Simulation summary

Interstitial N in monoclinic ZrO2 (space group P21/c) (net spin 0 μB at charge +1 and 1 μB at charge 0, in a metastable form at charge +1) was studied in DD-r²SCAN + one-dimensional multiphonon theory with HSE06 coupling (remark: a lower electronic state was found; one charge is never the lowest (negative U); one vibration describes it poorly; the host also self-traps holes; such values missed their lab check badly, and real capture can be far faster), where its direct MPE hole capture cross section at 300 K (initial charge 0) equals 1.1e-18 cm².
A $\mathrm{Re_{Al}}$ center in aluminum nitride (AlN) (net spin 0 μB at charge 0 and 1 μB at charge -1, in a metastable form at charge -1) was studied in r²SCAN + one-dimensional multiphonon theory with HSE06 coupling (remark: such values missed their lab check badly, and real capture can be far faster), where its electron trapping cross-section at 300 K, direct multiphonon mechanism, trap charge 0 before capture equals 1.3e-15 cm².
Mg on Zn's site next to N on O's site in InGaZnO4 (space group P2/m) (with its cations ordered, on the O site with 2 Ga + 2 Zn neighbours at a mean 1.99 Å, net spin 2 μB at charge +3 and 1 μB at charge +2, in a metastable form at charge +3) was studied in HSE06 + one-dimensional multiphonon theory (remark: one charge is never the lowest (negative U); the pair isn't bound at some charges; the repulsion is overstated; such values missed their lab check badly, and real capture can be far faster), where its direct MPE hole capture cross section at 300 K (initial charge +2) equals 5.3e-24 cm², its direct MPE hole capture cross section at 450 K (initial charge +2) equals 5.8e-23 cm², its direct multiphonon rate coefficient for hole capture at T = 300 K into the defect with initial charge q = +2 equals 4.3e-17 cm³/s and its activation energy of the hole capture cross section near 300 K for charge state +2 equals 0.17 eV.
A vacancy of Si next to interstitial O in 4H-SiC (space group P63mc) (on the hexagonal site of Si, net spin 0 μB at charge 0 and 1 μB at charge -1) was studied in HSE06 + one-dimensional multiphonon theory (remark: the same atoms are lower as another defect; the spin is unsure; may be a broken-symmetry spin state; from an extrapolated curve; other routes probably dominate; such values missed their lab check badly, and real capture can be far faster), where its direct MPE hole capture cross section at 300 K (initial charge -1) equals 3.3e-22 cm², its direct MPE hole capture cross section at 150 K (initial charge -1) equals 1.5e-22 cm², its direct MPE hole capture cross section at 450 K (initial charge -1) equals 1.2e-21 cm², its direct multiphonon rate coefficient for hole capture at T = 300 K into the defect with initial charge q = -1 equals 3e-15 cm³/s and its activation energy of the hole capture cross section near 300 K for charge state -1 equals 0.06 eV.